the reaction CH2CH* + O* → CH2C* + OH* on Mo(110) / harmonic transition-state theory on RPBE//rev-vdW-DF2 / log10 k_fwd (s⁻¹ per site, unit coverages) at 200 °C: -1.9 / log10 k_fwd (s⁻¹ per site, unit coverages) at 300 °C: 0.7 / log10 k_fwd (s⁻¹ per site, unit coverages) at 400 °C: 2.6 / log10 of the reverse rate constant in s⁻¹ at 300 °C, per site at unit coverages: 8.4
reaction Ru(EtCp)2* → Ru(cyclo[C(CHCH3)CHCHCHCH])(EtCp)* + H* on Ru(0001) precovered with 7.5 NH per nm², cell cross-section 1.59 nm^2 / harmonic transition-state theory on rev-vdW-DF2 (remark: this method missed its lab check on clean surfaces' barriers; may be too fast, as any rise to the separated fragments isn't counted) / log10 of the forward rate constant in s⁻¹ at 200 °C: 1.9 / log10 of the forward rate constant in s⁻¹ at 300 °C: 3.8 / log10 of the forward rate constant in s⁻¹ at 400 °C: 5.1